When a Tl3Fr2I5(010) slab [C2/m] (7.6 Å film) is calculated with DFT (PBEsol), the surface energy is 0.15 J/m².
When indium incorporated on the gold sublattice in Au2MgSrGe2 [C2/m] (1 in 8) is calculated with vdW-DF2, the D(E) averaged from about 0.4 eV below to about 0.4 eV above EF is 0.386 states/eV per atom.
We ran TPSS on a neutral bismuth vacancy defect (5-fold site) in Ba2GeBi5 [I4mm] (32-atom cell) and found that its D(E) averaged from about 0.4 eV below to about 0.4 eV above EF is 0.489 states/eV per atom.
We ran DFT-LDA on In4Al2N4SbP [Cm] (remark: doubtful: it includes the strain energy of another functional's geometry) and found that its ΔEf is -0.32 eV per atom.